DFT results

crystal & symmetry & functional & volume-specific absorption cross-section σ_abs/V of a small sphere in H₂O (400–700 nm) [μm²/μm³] & volume-specific absorption cross-section σ_abs/V of a small sphere in H₂O (700–1350 nm) [μm²/μm³] \\
\hline
Ti3Ni4Ga2 & P-3m1 & r2SCAN meta-GGA & 11 & 5.3 \\
Mg2Pd4Zn3 & C2/m & r2SCAN meta-GGA & 31 & 3.4 \\
Y10Sn3As3 & P-62m & r2SCAN meta-GGA & 15 & 6.2 \\
BiGe4Te5 & Immm & r²SCAN+rVV10 & 5.9 & 1.6 \\
Tc8N & P-3m1 & r2SCAN meta-GGA & 6.4 & 3.5 \\
ZrNiAl & P-62m & r2SCAN meta-GGA & 12 & 3.4 \\
Nb12ZnIn3 & Pmmm & r2SCAN meta-GGA & 12 & 4.4 \\
YPd3S4 & Pm-3n & r2SCAN meta-GGA & 14 & 4.6 \\
Mn3P & I-4 & r2SCAN meta-GGA & 16 & 4.8 \\
TaNb2Ru5 & Pbam & r2SCAN meta-GGA & 6.1 & 3.2 \\
BaRhIrGa2 & I-4m2 & r2SCAN meta-GGA & 19 & 5.6 \\
BaMg9In3 & C2/m & r2SCAN meta-GGA & 10 & 2.5 \\
Rb2NaZnF6 & Fm-3m & r2SCAN meta-GGA & 13 & 6.9 \\
Y6Sn2AsTe3 & C2/m & r²SCAN+rVV10 & 14 & 5.9 \\
Hf3MoB4 & Pm & r2SCAN meta-GGA & 12 & 5.4 \\
LaRh2Bi & Pnma & r2SCAN meta-GGA & 18 & 5.0 \\
Hf3Pd2PtAl3 & P-6 & r2SCAN meta-GGA & 13 & 3.7 \\
UCo2Si2 & I4/mmm & r2SCAN meta-GGA & 17 & 5.6 \\
Sc3NiPd2Ga3 & P-62m & r2SCAN meta-GGA & 15 & 5.0 \\
La6Cu5Ga & Cmmm & r2SCAN meta-GGA & 21 & 6.3 \\
Pd2CuGa & I4/mmm & r2SCAN meta-GGA & 23 & 5.7 \\
Ca2CuZn4Ga3 & P-4m2 & r2SCAN meta-GGA & 21 & 5.0 \\
Au8In2Sn & Immm & r2SCAN meta-GGA & 18 & 2.5 \\
TaNbAu2 & Pmma & r2SCAN meta-GGA & 14 & 4.9 \\